Simulation summary

- Lu/Ta co-doped tetragonal Hf0.5Zr0.5O2 (P42/nmc) with 6.25% Lu and 6.25% Ta on the cation sites, stress-free, Hf14Zr14Lu2Ta2O64 SQS supercell, one configuration: r2SCAN+rVV10 effective coordination number of Lu 7.6, average length of bonds to Lu 2.275 Å, effective coordination number of Hf 6.5, average length of bonds to Hf 2.133 Å, effective coordination number of Zr 6.7, average length of bonds to Zr 2.154 Å